{"compound": "monolayer ZrSe2 on a polar monolayer of α-In2Se3-type In2S3", "system": "1×1 on 1×1 cells, the polar layer strained to fit, the polar layer's dipole towards ZrSe2, which lies on its fourfold side", "method": "rev-vdW-DF2 with spin-orbit coupling", "remark": "not checked against measurements", "valence band edge E_v at the zone centre relative to the vacuum above the top surface [eV]": -5.522, "wavefunction weight on layer 1 from the bottom at the valence band edge E_v [%]": 100, "wavefunction weight on layer 2 from the bottom at the valence band edge E_v [%]": 0.00, "energy of the conduction band bottom at M with the top-side vacuum level set to zero [eV]": -5.356, "CBM weight on layer 1 from the bottom [%]": 1, "CBM weight on layer 2 from the bottom [%]": 99}
{"compound": "bilayer of PtSSe (S-Pt-Se from the bottom) on H-MoTe2 in AbA BcA stacking", "system": "stacking notation starts at the bottom, capitals mark anions, common in-plane lattice imposed on the layers", "method": "r2SCAN+rVV10", "remark": "not checked against measurements", "K-point valence band edge referenced to the upper vacuum level [eV]": -4.844, "wavefunction weight on layer 1 from the bottom at the valence band edge E_v [%]": 100, "wavefunction weight on layer 2 from the bottom at the valence band edge E_v [%]": 0.00, "vacuum-aligned CBM at fractional position 0.77 along Γ→K (top-side vacuum reference) [eV]": -4.173, "CBM weight on layer 1 from the bottom [%]": 9, "CBM weight on layer 2 from the bottom [%]": 91}
{"compound": "a bilayer of WSSe (S-W-Se from the bottom) on WSe2 in AbA BaB stacking", "system": "sites lettered from the bottom, anions in capitals, strained to a common lattice", "method": "r2SCAN+rVV10", "remark": "not checked against measurements", "K-point valence band edge referenced to the upper vacuum level [eV]": -4.662, "wavefunction weight on layer 1 from the bottom at the valence band edge E_v [%]": 99, "wavefunction weight on layer 2 from the bottom at the valence band edge E_v [%]": 1, "E_CBM(K) − E_vac (top side) [eV]": -3.644, "CBM weight on layer 1 from the bottom [%]": 0.00, "CBM weight on layer 2 from the bottom [%]": 100}
{"compound": "bilayer van der Waals heterostructure of HfS2 on GaS in the antiparallel AbbA BaC configuration", "system": "stacking notation starts at the bottom, capitals mark anions, common in-plane lattice imposed on the layers", "method": "DFT (LDA)", "remark": "not checked against measurements", "VBM relative to the vacuum level above [eV]": -6.276, "conduction band edge E_c relative to the vacuum level on the upper side [eV]": -5.473}
{"compound": "antiparallel bilayer of MoS2 in AbA CbC stacking", "system": "stacking order: bottom → top, anions: uppercase", "method": "optB86b-vdW", "remark": "not checked against measurements", "VBM relative to the vacuum level above [eV]": -5.718, "conduction band edge E_c relative to the vacuum level on the upper side [eV]": -4.363}
{"compound": "MoSe2 multilayer consisting of 3 layers in AbA-CaC-AcA registry", "system": "stacking order: bottom → top, anions: uppercase", "method": "rev-vdW-DF2", "remark": "not checked against measurements", "VBM relative to the vacuum level above [eV]": -5.262, "conduction band edge E_c relative to the vacuum level on the upper side [eV]": -4.258}
{"compound": "parallel bilayer of GaSe-type AlTe on InSe in AbbA BccB stacking", "system": "stacking notation starts at the bottom, capitals mark anions, common in-plane lattice imposed on the layers", "method": "rev-vdW-DF2 with spin-orbit coupling", "remark": "not checked against measurements", "VBM energy at 0.19 of the way from Γ to K, with the vacuum level above the slab set to zero [eV]": -5.329, "wavefunction weight on layer 1 from the bottom at the valence band edge E_v [%]": 27, "wavefunction weight on layer 2 from the bottom at the valence band edge E_v [%]": 73, "E_CBM at Γ w.r.t. the vacuum above the top surface [eV]": -4.408, "CBM weight on layer 1 from the bottom [%]": 82, "CBM weight on layer 2 from the bottom [%]": 18}
{"compound": "MoS2-WS2-MoS2 sandwich structure with AbA-CaC-AbA stacking order", "system": "stacking notation starts at the bottom, capitals mark anions, common in-plane lattice imposed on the layers", "method": "r2SCAN+rVV10", "remark": "not checked against measurements", "valence band edge E_v at the zone centre relative to the vacuum above the top surface [eV]": -5.515, "wavefunction weight on layer 1 from the bottom at the valence band edge E_v [%]": 19, "wavefunction weight on layer 2 from the bottom at the valence band edge E_v [%]": 62, "wavefunction weight on layer 3 from the bottom at the valence band edge E_v [%]": 19, "E_CBM(K) − E_vac (top side) [eV]": -4.391, "CBM weight on layer 1 from the bottom [%]": 50}
{"compound": "a stack of α-In2Se3 (fourfold side down), α-In2Se3 (fourfold side down) and α-In2Se3 (fourfold side up) (bottom to top) in AbBcA CaAbC BaCcB stacking", "system": "sites lettered from the bottom, anions in capitals", "method": "optB86b-vdW", "remark": "not checked against measurements; rough, as the gap is nearly or fully closed", "VBM relative to the vacuum level above [eV]": -5.190, "conduction band edge E_c relative to the vacuum level on the upper side [eV]": -5.237}
{"compound": "antiparallel bilayer of InSe in AbbA BaaB stacking", "system": "stacking order: bottom → top, anions: uppercase", "method": "r2SCAN+rVV10", "remark": "not checked against measurements", "VBM energy at 0.15 of the way from Γ to K, with the vacuum level above the slab set to zero [eV]": -5.961, "wavefunction weight on layer 1 from the bottom at the valence band edge E_v [%]": 50, "wavefunction weight on layer 2 from the bottom at the valence band edge E_v [%]": 50, "E_CBM at Γ w.r.t. the vacuum above the top surface [eV]": -4.412, "CBM weight on layer 1 from the bottom [%]": 50, "CBM weight on layer 2 from the bottom [%]": 50}
{"compound": "a 4-layer stack of WSe2 in AbA BcB CbC BaB stacking", "system": "sites lettered from the bottom, anions in capitals", "method": "DFT (LDA)", "remark": "not checked against measurements", "VBM relative to the vacuum level above [eV]": -5.147, "conduction band edge E_c relative to the vacuum level on the upper side [eV]": -4.147}
{"compound": "antiparallel bilayer of BN in Ab Ba stacking", "system": "stacking order: bottom → top, anions: uppercase", "method": "r2SCAN+rVV10", "remark": "not checked against measurements", "VBM energy at 0.95 of the way from Γ to K, with the vacuum level above the slab set to zero [eV]": -6.071, "wavefunction weight on layer 1 from the bottom at the valence band edge E_v [%]": 50, "wavefunction weight on layer 2 from the bottom at the valence band edge E_v [%]": 50, "energy of the conduction band bottom at M with the top-side vacuum level set to zero [eV]": -0.977, "CBM weight on layer 1 from the bottom [%]": 50, "CBM weight on layer 2 from the bottom [%]": 50}
{"compound": "1L WSSe (Se-W-S, Se side down) on 1L MoSe2 in the AbA CbC configuration", "system": "stacking notation starts at the bottom, capitals mark anions, common in-plane lattice imposed on the layers", "method": "rev-vdW-DF2 with spin-orbit coupling", "remark": "not checked against measurements", "K-point valence band edge referenced to the upper vacuum level [eV]": -5.820, "wavefunction weight on layer 1 from the bottom at the valence band edge E_v [%]": 1, "wavefunction weight on layer 2 from the bottom at the valence band edge E_v [%]": 99, "vacuum-aligned CBM at fractional position 0.55 along Γ→K (top-side vacuum reference) [eV]": -4.728, "CBM weight on layer 1 from the bottom [%]": 80, "CBM weight on layer 2 from the bottom [%]": 20}
{"compound": "3R-stacked bilayer WS2 (AbA BcB)", "system": "out-of-plane pressure of 8 GPa, stacking labeled bottom to top, anions in uppercase", "method": "r2SCAN+rVV10", "remark": "not checked against measurements", "valence band edge E_v at the zone centre relative to the vacuum above the top surface [eV]": -5.173, "wavefunction weight on layer 1 from the bottom at the valence band edge E_v [%]": 44, "wavefunction weight on layer 2 from the bottom at the valence band edge E_v [%]": 56, "E_CBM(K) − E_vac (top side) [eV]": -4.220, "CBM weight on layer 1 from the bottom [%]": 100, "CBM weight on layer 2 from the bottom [%]": 0.00}
{"compound": "antiparallel bilayer of CdI2-type CaCl2 on InSe in AbbA BaC stacking", "system": "stacking notation starts at the bottom, capitals mark anions, common in-plane lattice imposed on the layers", "method": "r2SCAN+rVV10", "remark": "not checked against measurements", "VBM energy at 0.22 of the way from Γ to K, with the vacuum level above the slab set to zero [eV]": -6.171, "wavefunction weight on layer 1 from the bottom at the valence band edge E_v [%]": 97, "wavefunction weight on layer 2 from the bottom at the valence band edge E_v [%]": 3, "E_CBM at Γ w.r.t. the vacuum above the top surface [eV]": -4.199, "CBM weight on layer 1 from the bottom [%]": 98, "CBM weight on layer 2 from the bottom [%]": 2}
{"compound": "bilayer of GaSe-type In2SSe (S-In-In-Se from the bottom) on InSe in AbbA CaaC stacking", "system": "stacking notation starts at the bottom, capitals mark anions, common in-plane lattice imposed on the layers", "method": "DFT (LDA)", "remark": "not checked against measurements", "VBM relative to the vacuum level above [eV]": -5.806, "conduction band edge E_c relative to the vacuum level on the upper side [eV]": -4.677}